Simulation summary

With GLLB-SC, we obtain for MgZn5O6 [P3m1] an electron effective mass of 0.28 electron masses.
Calculations on SnGe4Te5 [Cm] (+2.4% biaxial strain in the (001) plane) with PBE yield an electron effective mass of 0.18 electron masses.
With PBEsol, we obtain for TiSi3O8 [R3m] (uniaxial strain ∥ [1-100]: -4.5%, transverse dimensions constant) (remark: doubtful) an electron effective mass of 3.04 electron masses.
With r2SCAN, we obtain for TiLi8GeO8 [Amm2] an electron effective mass of 1.13 electron masses.
Calculations on Mo4SSe7 [Cm] (+1.6% biaxial strain in the (100) plane) with PBE+D3(BJ) (remark: doubtful) yield an electron effective mass of 0.64 electron masses.
Calculations on ZrHfSr2O6 [Amm2] with r2SCAN yield an electron effective mass of 0.60 electron masses.
Calculations on Zr3Si3N8 [R3] (-1.5% (0001) biaxial strain) with TPSS yield an electron effective mass of 1.17 electron masses.
With PBE+D3(BJ), we obtain for MgCa2F6 [Immm] an electron effective mass of 0.54 electron masses.